DFT results

According to r2SCAN, Hf2Sn2N in P-3m1 has a density of 10.00 g/cm³, a cohesive energy of 5.56 eV/atom and a states at Fermi level of 0.333 per eV per atom.
At the VASP (PBEsol, Makov-Payne) level, threefold-coordinated oxygen vacancy adjacent to Al in HfO₂ at Δμ(O) = −2 eV (remark: Fermi level 2 eV below the conduction edge) shows a formation energy of 2.85 eV.
At the learned potential, on a structure that it relaxed and DFT didn't level, a (101̄0) slab of trigonal PdAuSn₂ in P3̄m1, no. 164 shows an adsorption energy of C by a learned potential, on a structure that it relaxed and DFT didn't of 4.46 eV, an adsorption energy of CH3 by a learned potential, on a structure that it relaxed and DFT didn't of 0.63 eV and an adsorption energy of C less that of CH3 by a learned potential, on a structure that it relaxed and DFT didn't of 3.83 eV.
At the HSE06 level, trigonal ZnBe₃Te₄ in P3m1, no. 156 shows a calculated least direct gap of 3.01 eV.
According to PET-MAD (on structures that it relaxed, not DFT), the (103) surface of ThPd2Ge2 in I4/mmm has a barrier to splitting gaseous H2 by a learned potential, which relaxed the structures of 0.29 eV and a barrier to splitting adsorbed H2 by a learned potential, which relaxed the structures of 0.34 eV.
At the r2SCAN level, trigonal Ni₂In₂Bi in P3̄m1, no. 164 shows a volume of 21 Å³/atom.
According to r2SCAN+rVV10, orthorhombic PbSnS₂ in Pmc2₁, no. 26 has a formation energy of -0.6 eV/atom.
According to r2SCAN+rVV10, trigonal Gd₂GeI₂ in P3̄m1, no. 164 has a volume of 33 Å³/atom.
At the band alignment (HSE06, as a correction to r2SCAN+rVV10) level, a (101̄0) slab of trigonal NaLiTiF₆ in P312, no. 149 (against: InP) shows a barrier for electrons from InP by HSE06 of 1.31 eV, a barrier for holes from InP by HSE06 of 4.53 eV and a limiting barrier from InP by HSE06 of 1.31 eV.
At the r2SCAN+D4 level, trigonal CdGeI₃ in P3̄1m, no. 162 shows a magnetic moment of 0.0 μB/atom.
According to PBE, a (111) slab of tetragonal PtHg₂ in P4/mmm, no. 123 has a work function of 4.5 eV.
According to r2SCAN+U, scaled to measurement, tetragonal K₂MgAs₂O₇ in P4̄2₁m, no. 113 has an energy of Mn²⁺'s emission from r2SCAN+U of 2.26 eV.
At the r2SCAN+rVV10 level, cubic Cs₂Mg₂(SO₄)₃ in P2₁3, no. 198 shows a density of 3.89 g/cm³, an energy above competing phases of -24 meV/atom and a cohesive energy of 4.73 eV/atom.
At the r2SCAN level, BaAgSb in P63/mmc shows a magnetic moment of 0.0 μB/atom.
According to RPBE, a (112) slab of tetragonal Pd₅SbP in P4/mmm, no. 123 has an adsorption energy of C by RPBE of 3.51 eV, an adsorption energy of CH3 by RPBE of 1.10 eV and an adsorption energy of C less that of CH3 by RPBE of 2.40 eV.
At the r2SCAN+rVV10 level, cubic Sr₃CdF₈ in Pm3̄m, no. 221 shows a magnetic moment of 0.0 μB/atom.
At the VASP (PBEsol with hybrid band edges) level, GaSe doped to 10^18.1 cm⁻³ with cadmium, grown at 900 °C in 10^−2 bar of hydrogen with the anion chemical potential a fraction 1 of the way from the anion-poor to the anion-rich limit, and subsequently annealed at 575 °C shows a log10 of the holes per cm³ of 16.64, an acceptor level of 0.177 eV, a log10 of the solubility per cm³ of 17.95 and a supersaturation of 0.0650 eV.
According to our DFT code (PBE), Pd3Zn/Pt(111) at +0.5% strain, 240 °C has a lowest exchange energy with the second layer of -0.43 eV, a CO adsorption energy of -1.84 eV, a M-CO stretch of atop CO of 454 cm⁻¹ and a C-O stretch of atop CO of 2052 cm⁻¹.
According to r2SCAN, delafossite AgScO2 in R-3m has a formation energy of -2.5 eV/atom.
At the r2SCAN level, trigonal Pd₃H₂ in P3̄m1, no. 164 shows a magnetic moment of 0.0 μB/atom.
According to r2SCAN+rVV10, rhombohedral ZrNF (zirconium nitride fluoride) in R3̄m, no. 166 has a magnetic moment of 0.0 μB/atom.
At the PBEsol level, the carbon-face (111) surface of cubic SiC strained by +2.2% and functionalized with CN, hydrogen and SiH₃ on one-third of the sites each shows a grafting energy of 0.140 eV per site.
According to r2SCAN+rVV10, orthorhombic Pb₃Ti₇O₂₀ in Cmmm, no. 65 has a magnetic moment of 0.0 μB/atom.
At the r2SCAN level, a (111) slab of cubic OsAl₁₂ in Im3̄, no. 204 shows a work function of 4.2 eV.
According to r2SCAN+rVV10, rhombohedral NaYSe₂ in R3̄m, no. 166 has a volume of 25 Å³/atom.
According to HSE06, trigonal CsHf₂N₃ in P3̄m1, no. 164 has a calculated least direct gap of 2.82 eV.
At the r2SCAN level, Si: the Si(001) surface with 1 B and 2 Si added, structure e9df77 shows an energy from the start of -3.27 eV.
At the RPBE level, a (100) slab of cubic TbNi₄In in F4̄3m, no. 216 shows an adsorption energy of whole CO in RPBE of -1.64 eV.
According to HSE (33% exact exchange) with PBEsol spin-orbit shift, CuI:Li (33% CuBr, [Li] = 10^16.5 cm⁻³, growth temperature 350 °C, anion share 1) has an acceptor level of 0.179 eV.
At the r2SCAN level, tetragonal Th₂TlCN in I4̄m2, no. 119 shows a calculated band gap of 0.0 eV.
At the r2SCAN level, rhombohedral Y₂O₂ICl in R3m, no. 160 shows a volume of 22 Å³/atom.
According to r2SCAN, orthorhombic Y₂Ni₂In in Cmmm, no. 65 has a formation energy of -0.5 eV/atom.